r²SCAN predicts that an O atom (bonded to 1 In and 2 Ga; 3.22 Å from the defect) at interstitial H (charge +1; as a hydroxyl; nearest metals Ga at 2.4 Å, In at 2.6 Å, Ga at 2.7 Å, Ga at 2.9 Å and Ga at 3.0 Å) in In-Ga-O in the amorphous phase (In:Ga at. ratio 1:5) (remark: not checked against measurements; a learned potential made the glass; without the cell's charged background, about 0.2 eV higher per unit of positive charge; with the core hole its sign may differ) has an initial-state O 1s binding-energy shift (relative to its element's mean in the defect-free film) of -0.18 eV and an initial-state O 1s binding-energy shift (relative to the same atom without the defect) of 0.17 eV. r²SCAN predicts that an O atom (bonded to 2 In and 1 Ga; 3.31 Å from the defect) at interstitial H (charge -1; as a hydroxyl; nearest metals Ga at 2.4 Å, Ga at 2.4 Å, Ga at 2.5 Å, Ga at 2.7 Å and In at 2.9 Å) in In-Ga-O in the amorphous phase (In:Ga at. ratio 1:2) (remark: not checked against measurements; a learned potential made the glass; metals trap two of the electrons, and in HSE06 such forms are almost never as stable as charge +1; includes a lasting rearrangement of the glass; without the cell's charged background, about 0.2 eV higher per unit of positive charge; with the core hole its sign may differ) has an initial-state O 1s binding-energy shift (relative to its element's mean in the defect-free film) of -0.09 eV and an initial-state O 1s binding-energy shift (relative to the same atom without the defect) of 0.00 eV. r²SCAN gives an O atom (bonded to 3 In and 1 Ga; 3.41 Å from the defect) at an O vacancy holding one H (charge +1; as H on metal; the missing O was bonded to 3 In; nearest metals In at 2.0 Å, In at 2.5 Å, In at 3.2 Å, In at 3.3 Å and Ga at 3.5 Å) in amorphous phase of In-Ga-Zn-O with 3:2:1 cation stoichiometry (remark: not checked against measurements; a learned potential made the glass; without the cell's charged background, about 0.2 eV higher per unit of positive charge; with the core hole its sign may differ) an initial-state O 1s binding-energy shift (relative to its element's mean in the defect-free film) of 0.12 eV and an initial-state O 1s binding-energy shift (relative to the same atom without the defect) of 0.02 eV. r²SCAN predicts that an O atom (bonded to 2 In and 1 Ga; 3.44 Å from the defect) at an O vacancy (charge +2; the missing O was bonded to 2 Ga and 2 Zn; nearest metals Ga at 1.7 Å, Zn at 2.1 Å, Ga at 2.5 Å, Zn at 2.7 Å and Ga at 3.1 Å) in low-density non-crystalline InGaZnO4 (mass density 4.75 g/cm³) (remark: not checked against measurements; a learned potential made the glass; includes a lasting rearrangement of the glass; without the cell's charged background, about 0.2 eV higher per unit of positive charge; with the core hole its sign may differ) has an initial-state O 1s binding-energy shift (relative to its element's mean in the defect-free film) of -0.17 eV and an initial-state O 1s binding-energy shift (relative to the same atom without the defect) of -0.06 eV.